Simulation summary

rev-vdW-DF2 gives the in-layer Si interstitial defect in free-standing ML 2H-MoTe₂ a most stable charge with Fermi level in mid gap of 0.00 e.